Task: estimate the r2SCAN result for amorphous SiO2/HfO2 with an oxide layer of 75% Al and 25% Lu (remark: a learned potential made the glass).
Answer: thickness added by the inserted layer 2.08 Å and energy per cation with respect to the bulk crystalline oxide 0.330 eV